alpha-Gd2S3 | HSE06 | ΔHf: -2.3 eV/atom